DFT results

With HISS, we obtain for interstitial C (C_i) in wurtzite aluminum nitride [P63mc, no. 186] (net magnetization 1 μB (q = -1), 0 μB (q = -2), metastable geometry for q = -2) a mass-weighted structural difference ΔQ = (Σ mi ΔR_i²)^½ between charge states -1 and -2 of 2.32 amu^½ Å and a peak atomic displacement for the -1/-2 charge-state pair of 0.30 Å.
With DFT (r2SCAN), we obtain for an O atom (neighbours Ga at 1.95 Å (which has 5 O), Zn at 2.04 Å (4 O), In at 2.25 Å (5 O), In at 2.42 Å (6 O); 2.68 Å from the defect) at an O vacancy (charge +1; the missing O was bonded to 3 In and 1 Zn; nearest metals In at 2.1 Å, Zn at 2.2 Å, In at 2.6 Å, In at 3.1 Å and In at 3.3 Å) in a-InGaZnO4 (cooling rate 3 K/ps) (remark: a learned potential made the glass; it may ionize in a larger cell; this form is never the stable one in HSE06) a local s spin magnetization inside the PAW sphere of 0.009 electrons and a p-projected spin density integrated over the atomic PAW sphere of 0.028 electrons.
Calculations on a Cl atom (in Cl3Si; bonded to Si, and to Ti of the surface; one of 2 alike) of reacted SiCl4 (split into Cl3Si (on Si and Ti) and Cl (on Ti)) on bare C54-TiSi2(001) (coverage 0.64 per nm²) with r2SCAN on r2SCAN+rVV10 geometries (remark: the thin slab distorts; the surface is metastable, as it has a lower form; other products may be lower) yield a Bader charge on Cl in the ground state of -0.76 e, a Bader charge of Cl with the core hole (hole charge included) of -0.11 e and a change in adsorbate Bader electron population from the ground state to the core-hole state (overestimates electron transfer) of 0.54.
With RPBE on r2SCAN geometries, we obtain for Ag diffusion via vacancies in copper [Fm-3m, no. 225] (Cu-site substitutional–vacancy pair, vacancy also on the Cu site) (remark: not checked against measurements) an Em (3D) of 0.67 eV, a highest transition-state energy among the impurity hops, referenced to the ground-state impurity–vacancy complex of 0.53 eV and an Eb(solute–vacancy), with Eb > 0 for attraction of 0.13 eV.
With PBE0-D3(BJ)//ωB97X-D3(BJ), we obtain for the reaction RuOBr(g) + e⁻ → RuBr⁺(g) + O(g) + 2e⁻ (remark: not checked against measurements; a ground state's spin is unsure) a thermodynamic threshold energy at 0 K of 12.59 eV.
With DFT-PBEsol, we obtain for polar o-ZrO2 with 6.25% of the cations replaced by Ce (Zr30Ce2O64 SQS (one configuration), (001) film strained biaxially by -2%, collective polarization reversal, anions crossing the cation planes, Pbcm-mediated) (remark: not checked against measurements) a polarization switching barrier of 115.1 meV per formula unit, an energy of the switched state relative to the initial state, with the dopant sites unchanged of -0.2 meV per formula unit and a spontaneous polarisation along c, taken as half the switched charge of 67.3 μC/cm².
With ωB97M-V//ωB97X-D3(BJ), we obtain for the gas-phase dissociation ZnH(SMe)⁺ → ZnH⁺ + SMe (remark: not checked against measurements) a dissociation energy at 0 K of 2.42 eV.
Calculations on CuBaSb [P63/mmc, no. 194] (crystal structure from r2SCAN) with DFT-PBEsol (remark: without dispersion, so weakly bound layers or chains may lie too far apart; it has a gap, or nearly one, in some functional, so may be no metal) yield a ρ₀λ product along a (constant mean free path approximation) of 121 ×10⁻¹⁶ Ω m², a ρ₀λ product along c (constant mean free path approximation) of 276 ×10⁻¹⁶ Ω m² and a constant-mean-free-path ρλ (harmonic mean over the three principal axes) of 149 ×10⁻¹⁶ Ω m².
Calculations on gaseous Mo(iPrCp)2H2 (name: dihydridobis(isopropylcyclopentadienyl)molybdenum) with ωB97M-V//ωB97X-D3(BJ) (remark: not checked against measurements) yield an ionization energy without geometry relaxation of 6.09 eV and an adiabatic ionization energy of 5.92 eV.
With rev-vdW-DF2//r2SCAN+rVV10, we obtain for the reaction O-[C4H11Si]* + MoCl5 → O-MoCl4* + [C4H11Si]Cl at a full inhibitor layer of butylsilane (bound by SiH3(nBu) + H* → SiC4H11* + H2; 2.7 per nm²) on amorphous Al2O3 with 7.2×10¹⁴ OH/cm² (1.11 nm² of surface per supercell) (remark: not checked against measurements; one patch of a glass that a learned potential made; the slab has a lower form) a reaction energy from the separated reactants to the adsorbed products of -0.82 eV.
Calculations on an S atom (in F2S, which has no bond to the surface; bonded to 2 F) of reacted SF6 (split into F2S (with no bond to the surface) and 4 × F (on Ti)) on clean (100) surface of TiN (at a coverage of 0.86/nm²) with r2SCAN on r2SCAN+rVV10 geometries (remark: other products may be lower) yield a Bader charge on S in the ground state of 1.35 e.
With r2SCAN-D4//rev-vdW-DF2, we obtain for Lu(C5H5)3(cr) (molecular crystal, space group P212121, 4 formula units per primitive cell, hypothetical packing copied from the Yb analogue) (remark: the same calculation in rev-vdW-DF2 missed its lab check on differences between like compounds; melting and decomposition are ignored; this method overstates metal-organics' vapor pressures, on average over tenfold) a log10 of the 25 °C saturation vapor pressure in Pa of -2.1, a log10 of the 125 °C saturation vapor pressure in Pa of 2.3, a log10 of the 175 °C saturation vapor pressure in Pa of 3.8, a log10 of the 225 °C saturation vapor pressure in Pa of 4.9 and a temperature giving 1 Torr saturation vapor pressure over the solid of 392 K.
Calculations on the gas-phase protolysis Ni(CH2CHCH2)Cp + CH3OH → Ni(CH2CHCH2)(CH3O) + CpH with transition-state theory with Eckart tunneling on PBE0-D3(BJ)//ωB97X-D3(BJ) (remark: the same calculation in ωB97M-V missed its lab check on rates) yield a base-10 logarithm of the limiting high-pressure rate constant k∞ in cm³ molecule⁻¹ s⁻¹ at 100 °C of -26.9, a base-10 logarithm of the limiting high-pressure rate constant k∞ in cm³ molecule⁻¹ s⁻¹ at 200 °C of -23.3, a base-10 logarithm of the limiting high-pressure rate constant k∞ in cm³ molecule⁻¹ s⁻¹ at 300 °C of -21.5 and a base-10 logarithm of the limiting high-pressure rate constant k∞ in cm³ molecule⁻¹ s⁻¹ at 400 °C of -20.4.
With DFT (LDA), we obtain for wurtzite-type GaN with strontium substituted on 12.5% and zirconium on 12.5% of the cation sites (stress-free, Ga36Sr6Zr6N48 SQS supercell, one configuration) (remark: not checked against measurements) a piezoelectrically stiffened longitudinal sound velocity along the c axis of 6.69 km s⁻¹.
With RPBE//rev-vdW-DF2, we obtain for CH3/CoSi2(111) (Si-terminated, Si precoverage 16.1 nm⁻²) (slab area 1.12 × 10⁻¹⁴ cm² per cell) (remark: the same calculation in rev-vdW-DF2 missed its lab check on clean surfaces) an E_ads (negative if bound) of -2.35 eV and a change in adsorption energy relative to the clean surface (positive = weaker binding) of -0.45 eV.
Calculations on single W atom on freestanding 1T-PtS2 monolayer with two S vacancies at nearest sites on opposite faces with r2SCAN+rVV10 (remark: this method missed its lab check; the empty opening is metastable) yield an ETS − E_free atom for penetration through the sheet of -6.04 eV and an energy relative to bulk W at the transition state for passing through of 2.32 eV.